Simulation summary

- atom of chlorine bound to the aluminum-terminated (110) face of Al3Ta already covered with 8.6 carbon atoms per square nanometer, surface cell area 1.4 nm²: rev-vdW-DF2 (remark: the surface itself rearranges; the layer rearranges into a lower form than its reference; the layer has a lower arrangement that the search missed; may include a further rebuilding of the surface) shortest interfacial Cl–Al bond, adsorbate Cl to surface Al 2.32 Å